Simulation summary

the elementary step MoF5* + SiH3* → MoF4* + SiH3F* on Si-terminated tetragonal MoSi2(112) was studied in RPBE//rev-vdW-DF2 (remark: this method puts whole depositions too far uphill), where its reaction energy at infinite separation of the adsorbed species equals 0.08 eV.
Within DFT (r2SCAN), an O atom (bonded to 1 In and 3 Zn; 2.95 Å from the defect) at an O vacancy holding two H (charge +2; as one H on metal and a hydroxyl; the missing O was bonded to 1 In and 3 Zn; nearest metals Zn at 1.9 Å, Zn at 2.2 Å, In at 2.3 Å, Zn at 2.8 Å and Zn at 3.1 Å) in amorphous In-Zn-O with In:Zn = 1:5 (remark: such values missed their lab check; a learned potential made the glass) is found to have a NQCC C_Q for ¹⁷O of -3.54 MHz and a quadrupole asymmetry parameter η of 0.81.
NH3 adsorbed on AlN(10-10), with one F on each top Al and one H on each top N (coverage 1.08 per nm², intact) was studied in HSE06-D3//r2SCAN+rVV10 (remark: not checked against measurements), where its E_ad (negative values indicate attraction to the surface) equals -0.66 eV.
The reaction triazole → C2H3N3* (with its ring open; triazole = 1,2,4-triazole) on bare W(110) (1.13 nm² cell) was studied in RPBE//r2SCAN+rVV10 (remark: not checked against measurements), where its reaction energy to the adsorbed products relative to the separated reactants (annealed surface) equals -3.09 eV.
A Ga atom (bonded to 4 O; 3.56 Å from the defect) at interstitial H (charge -1; as H on metal; nearest metals Zn at 1.6 Å, Zn at 1.7 Å, Zn at 2.9 Å, Zn at 3.1 Å and In at 3.3 Å) in low-density non-crystalline InGaZnO4 (mass density 5.53 g/cm³) was studied in DFT (r2SCAN) (remark: not checked against measurements; a learned potential made the glass; usually not the lowest form at this charge; without the cell's charged background, about 0.2 eV higher per unit of positive charge; with the core hole its sign may differ), where its Ga 1s binding energy shift in the initial-state approximation, relative to the Ga mean in the pristine film equals -0.21 eV and its initial-state ΔBE(Ga 1s) vs. the same atom without the defect equals -0.07 eV.
Within rev-vdW-DF2, SiBrCl2/C49-TiSi2(021) (Si-terminated, a < c < b) (remark: this method missed its lab check; some starts fell apart, so it may be short-lived) is found to have a ΔE_f [HCl(g)/SiH4(g)/HBr(g)/H2(g) reference] of -3.22 eV.
CCHCHO on the (111) surface of iridium was studied in rev-vdW-DF2, where its q_Bader(ads) equals -0.54 e, its work function change upon adsorption at one adsorbate per 1.03 nm² equals -0.77 eV and its highest unscaled harmonic adsorbate frequency ω_max equals 3059 cm-1.
Within hybrid DFT (HSE06), interstitial H near the interface of amorphous HfO2 on amorphous In3GaZn2O8 (6.2 Å into the amorphous HfO2 from interface 2, bonded to 1 O at charge +1, bonded to 3 Hf at charge -1) (remark: one site in one model) is found to have a net spin polarization N↑ − N↓ in charge state -1 of 0.00 μB, a nearest-neighbour distance of the H atom (H–Hf), q = -1 of 1.951 angstrom and an IAO-based partial atomic charge on H at total charge -1 of -0.24 e.
gaseous In(iBu)3 was studied in PBE0-D3(BJ), where its permanent dipole moment equals 0.39 D, its orbital energy of the HOMO equals -6.34 eV, its computed E_LUMO − E_HOMO equals 5.49 eV, its zero-point vibrational correction equals 951.1 kJ mol⁻¹, its S°_298 equals 609 J/(mol K) and its harmonic wavenumber of the strongest infrared band equals 3085 cm-1.
the surface step CH3CH(CH)NC(CH3)NCH(CH3)CH3* + O* → CH3CH(CH)NC(CH3)NCH(CH2)CH3* + OH* on the (0001) face of cobalt was studied in r2SCAN+rVV10//rev-vdW-DF2 (remark: not checked against measurements; its magnetic state may differ from rev-vdW-DF2's), where its reaction energy at infinite separation of the adsorbed species equals 0.05 eV.
Within DFT (r2SCAN), the (110) surface of RuAl in Pm-3m (16.9 Å slab, relaxed in the 1×1 cell, cut between atomic planes 2.11 Å apart, with Ru and Al outermost on both sides, for the outermost Ru atom) (remark: r2SCAN probably overstates the clean faces' magnetism) is found to have an outward relaxation relative to the bulk-terminated position of -0.01 angstrom, an in-plane displacement from the bulk position of 0.00 angstrom, a Bader charge of -1.74 e, a minimum Ru-Al distance of 2.58 angstrom and a local magnetic moment of 0.38 μB.
Within transition-state theory on rev-vdW-DF2//r2SCAN+rVV10, the reaction O-H* + MoOCl4 → O-MoOCl3* + HCl at a full inhibitor layer of acetylacetone (enol) (bound by Hacac + OH* → C5H7O2* + H2O; 3.6 per nm²) on amorphous Al2O3 with 7.2×10¹⁴ OH/cm² (A = 1.11 nm², P = 10 Pa) (remark: not checked against measurements; from a constrained structure, not a true saddle; one patch of a glass that a learned potential made; the slab has a lower form; with estimated vibrations) is found to have a log10 of the reaction probability per impingement at T = 400 °C of -14.5.
yttrium-doped wurtzite AlN (16.7% of cation sites) ((0001) film, ε_xx = ε_yy = -2%, single SQS cell (Al40Y8N48), single ferroelectric domain) was studied in DFT-LDA (remark: not checked against measurements), where its C11 equals 329 GPa, its C12 equals 161 GPa, its C13 equals 131 GPa, its C33 equals 319 GPa and its C44 equals 80 GPa.
Within DFT-LDA, Gd-doped anatase TiO2 with 2 Gd substituting for Ti and 1 oxygen vacancy per 16 formula units (stress-free P1 structure, lowest-energy arrangement identified, parent anatase axes, a ≤ b) (remark: the same calculation in PBEsol on the r2SCAN+rVV10 structure missed its lab check; the anatase cell is probably only metastable) is found to have an electronic contribution to the permittivity along a of 5.94, an electronic dielectric constant ε_∞ along b of 6.17 and an ε_∞ (E ∥ c) of 5.57.
A Cl atom (bonded to 3 Cu of the surface; one of 2 alike) of the adsorbed product of the step MoO2Cl* → MoO2* + Cl* (earlier: MoO2Cl2 dissociates at its bond to Cl) on bare Cu(111) slab (θ = 1.14 nm⁻²) was studied in r2SCAN ΔSCF on r2SCAN+rVV10 geometries (remark: its lab check passed, but had no case like this; the product may have lower forms), where its Fermi-referenced Cl 2p3/2 XPS binding energy calibrated to a single measured peak equals 198.28 eV.
wurtzite-phase Al0.83Sc0.17N in which 4.17% vacancies on the cation sublattice are compensated by 4.17% vacancies on the nitrogen sublattice (cell relaxed to zero stress, single Al38Sc8N46 SQS, all units switched together via the layered hexagonal phase) was studied in DFT-LDA (remark: not checked against measurements), where its switching barrier E_b equals 54.2 meV per formula unit and its ΔE(reversed − initial), same dopant site occupancy equals 0.8 meV per formula unit.
Within r2SCAN+rVV10, a single adsorbed Rh atom on Rh(111) surface-alloyed with W to 25% of the top layer (remark: not checked against measurements; the program warned about an electronic state; the slab's magnetism may be an artefact; the added element's arrangement is assumed) is found to have a lowest hopping diffusion barrier of 1.013 eV.
Within PBEsol on HSE06 geometries, an O-site vacancy (V(O)) in ordered Hf0.5Zr0.5O2 in Pc (polar orthorhombic phase, Hf and Zr in alternate (001) planes, charge +1, spin 1/2, on the O site with 1 Hf and 2 Zr at a mean 2.11 Å, about C1 symmetry, nucleus: Zr with 6 O at 2.01 to 2.25 Å, 3.94 Å from the atom with the most spin) is found to have a quadrupole interaction constant eQV_zz/h for zirconium-91 of -39.3 MHz and a spin-up minus spin-down electron count in the atom's Voronoi cell of 0.151 electrons.
A Zn atom (bonded to 5 O at 1.90 to 2.47 Å) in amorphous indium gallium zinc oxide with an atomic ratio of In:Ga:Zn = 2:2:1 (defect-free, melt-quenched sample 6) was studied in DFT (r2SCAN) (remark: such values missed their lab check; a learned potential made the glass; the sign means little, as η is near 1), where its QCC C_Q for Zn-67 equals 31.1 MHz and its quadrupole asymmetry parameter η equals 0.93.
Within rev-vdW-DF2, BHCl on the (0001) surface of ruthenium (remark: this method missed its lab check) is found to have an E_form (ref. BH3(g), HCl(g), H2(g)) of -2.96 eV.
Within DFT (PBEsol), the band of the Ge-H stretch of GeH2 bonded to two Si (the lower in wavenumber of 2 such; one mode per cell) at the reacting site before the step Cl* + H* → HCl(g) (with one atom from each of two neighbouring top atoms that aren't dimerised (GeH-Cl and GeH-H); each site atom also has an outer H) on otherwise H-passivated Si(001)-(2×1) surface (2.4 nm² surface cell) is found to have a band position (harmonic approximation) of 2006 cm-1.
Within HSE06 on r2SCAN geometries, an O atom (bonded to 1 Ga and 3 Zn; 2.83 Å from the defect) at an O vacancy (charge 0; the missing O was bonded to 2 Ga and 2 Zn; nearest metals Ga at 1.4 Å, Ga at 1.6 Å, Zn at 2.1 Å, Zn at 2.5 Å and Zn at 3.3 Å) in amorphous In-Ga-Zn oxide (In:Ga:Zn = 1:3:6) (remark: such values missed their lab check; a learned potential made the glass) is found to have a NQCC C_Q for ¹⁷O of -3.75 MHz.
a single oxygen atom on the (111) face of nickel was studied in RPBE (remark: not checked against measurements), where its energy of adsorption from the free atom (negative for stable adsorption) equals -5.006 eV.
Within LC-ωPBE-D3(BJ)/SMD//B3LYP-D4, the aqueous cleavage of the Si-Si bond of SiH2(OH)-SiH2CH3 (a cluster model of carbon-doped silicon) by F⁻ (3 extra explicit H2O, [etchant] = 1 M, associative pathway) (remark: this method missed its lab check; no saddle was found, so a constrained structure stands in for it) is found to have a ΔG of TS1 for Si-F bond formation at 25 °C with respect to the separate reactants of 51.9 kJ mol⁻¹.
Within transition-state theory on optB88-vdW//r2SCAN+rVV10, the reaction O-H* + InMe3 → O-InMe2* + CH4 (InMe3 = trimethylindium) on amorphous SiO2 with 4.1×10¹⁴ OH/cm² (A = 1.45 nm², P = 10 Pa) (remark: r2SCAN+rVV10 missed its lab check on sticking probabilities; one patch of a glass that a learned potential made; the slab has a lower form) is found to have an activation energy of the reaction from the adsorbed state, from the local Arrhenius slope at 250 °C of 0.03 eV, a log10 of the surface reaction rate constant relative to the adsorbed state, k in s⁻¹, T = 250 °C of 12.4, a log10(k_−1/s⁻¹) for the reverse step at 250 °C of -3.1 and a log10 of the reaction probability per impingement at T = 250 °C of 0.0.
Within r2SCAN on r2SCAN+rVV10 geometries, one HF molecule in Si30C10O55H30 model of organosilicate glass (SiCOH) with a methyl-to-silicon ratio of 1:3 (at the limiting aperture of a single model cell, centered 2.55 Å from the closest atom of the undeformed glass, with a nearest contact of 2.01 Å from diffusant H to network O) (remark: not checked against measurements; the glass is a bond-switching model; a lower path may be missing) is found to have an E_a for permeation (highest transition state on the easiest route through the glass vs. the free gas) of -0.11 eV and a diffusion activation energy E_D (maximum along the most favourable pathway through the glass, measured from the most stable site) of 0.36 eV.
The (111) intrinsic stacking fault in zinc telluride in F-43m (normal strain of +3% across the plane (positive = tensile), σ_⊥ held at the resulting value and its work included) was studied in LDA on r2SCAN geometries (remark: not checked against measurements), where its fault energy per unit area equals 17.6 mJ/m².
Within r2SCAN+rVV10//PBE0-D3(BJ), the gas-phase reaction CH3NCHC(CH2)OH → CH3NCHCCH + H2O (remark: the same calculation in ωB97M-V missed its lab check on main-group barriers) is found to have a ΔH‡_298 (single step) of 337.0 kJ mol⁻¹.
The reaction O-H* + HfCl4 → O-HfCl3* + HCl at a full inhibitor layer of butylphosphonic acid (bound by BuPO3H2 + OH* → PC4H10O3* + H2O; 3.3 per nm²) on amorphous HfO2 with 6.7×10¹⁴ OH/cm² (surface cell area 1.19 nm²) was studied in r2SCAN+rVV10 (remark: one patch of a glass that a learned potential made), where its Bader charge of the reacting O atom at the transition state equals -1.33 e, its Bader charge of the reacting H atom at the transition state equals 0.38 e, its Bader charge of the reacting Hf atom at the transition state equals 2.57 e and its Bader charge of the reacting Cl atom at the transition state equals -0.37 e.
Within DFT (r2SCAN), Sn-doped 4H-SiC (P6₃mc, 1.3×10²¹ cm⁻³, 2.78% of Si sites substituted) (neutral dopant in a periodic supercell, hexagonal site with 4 C neighbors, undoped r2SCAN lattice parameters, 3m site symmetry, without SOC) (remark: not checked against measurements; another form is close in energy, and other methods may prefer it) is found to have a doping-induced valence band edge shift (aligned at the host cores) of 0.030 eV, a remaining spectral weight at the top of the valence band of 92 %, a percentage contribution of tin to the valence band maximum (VBM) of 3.5 %, a doping-induced conduction band edge shift (aligned at the host cores) of 0.017 eV, an unfolded spectral weight of the conduction band minimum of 98 % and a percentage contribution of tin to the conduction band minimum (CBM) of 2.1 %.
Within ωB97X-D3(BJ), the abstraction SiH2Cl2(g) + CF3(g) → SiHCl2(g) + CHF3(g) is found to have a reaction entropy ΔS_r (298 K, 1 bar) of 4.8 J/(mol K) and a ΔZPVE from reactants to products of 9.7 kJ mol⁻¹.
Within B2GP-PLYP-D3(BJ)//ωB97X-D3(BJ), the EI fragmentation NbO(OH)3 + e⁻ → [OH]⁺ + NbO(OH)2 + 2e⁻ (gas phase) (remark: not checked against measurements) is found to have a minimum energy thermochemically required for the reaction at 0 K of 18.06 eV.